Calculated properties

According to vdW-DF3-opt2, alpha-SnSe has a theoretical dE_g^dir/d ln V of 4.40 eV.